TaMoTe4 (Pmn21)
functional: r²SCAN
formation energy: -0.35 eV per atom

BiPd2Sr2 (Immm)
functional: r²SCAN
volume: 26.2 Å³ per atom

Hf3N2Si (P6_3/mmc)
functional: PBEsol
net magnetic moment: 0.00 μB per atom

Al3Co14Pr2(11-20) (R-3m)
functional: r²SCAN
surface energy: 1.71 J/m²

AuNSc3 (Imma)
functional: r²SCAN
shear modulus: 62 GPa
Young's modulus: 160 GPa

wurtz-stannite AgCd2GaS4
functional: a fit to the RPA's screening (on r2SCAN's bands)
inverse range of the screening: 1.24 Å⁻¹

MoSSe (P-3m1), substitutional tin impurity at the selenium site
functional: the study of a defect (r2SCAN+rVV10, against HSE06's band edges)
defect's formation energy in mid-gap, under the growth that favours it: 1.44 eV

L12 Fe3Ge(111)
functional: the study of adsorption in BEEF-vdW (on RPBE's structures)
spread of the adsorption energy of H over BEEF-vdW's ensemble: 0.07 eV
spread of the adsorption energy of O over BEEF-vdW's ensemble: 0.20 eV
spread of the adsorption energy of H less that of O over BEEF-vdW's ensemble: 0.19 eV

C3GaV4 (P6_3/mmc), dilute Si solute
functional: r²SCAN
heat of solution of Si on C's site: 3.63 eV
heat of solution of Si on C's site at saturation: 4.16 eV
change of volume by one atom of Si on C's site: 10.3 Å³

pyrochlore Ge2O7Y2
functional: an optimally tuned hybrid (PBE-based, with a spin-orbit correction)
computed excess of the least direct gap over the band gap, by the optimally tuned hybrid: 0.10 eV

CCaFe2Si(110) (Cmcm)
functional: r²SCAN
surface energy: 1.73 J/m²

Ag3SnTe3 (P21/c), (110) surface
functional: r2SCAN+rVV10
remark: perhaps lowered by a distortion
surface energy: 0.35 J/m²

N3SrW (C2/c)
functional: r²SCAN
density: 5.42 g/cm³
energy above competing phases: 243 meV/atom
cohesive energy: 5.45 eV/atom

CN3Zr4 (C2/m)
functional: r²SCAN
shear modulus: 167 GPa
Young's modulus: 412 GPa

Co8Cu (I4/mmm)
functional: r²SCAN
formation energy: 0.05 eV per atom

ordered Hg0.2Cd0.8O (R-3m)
functional: r²SCAN
computed least direct gap: 0.32 eV